crystal  symmetry  functional  electronic density of states near the Fermi level (within about 0.4 eV) [states/eV per atom]
Sn₂TeS₂  C2/m, #12  optPBE-vdW  0.467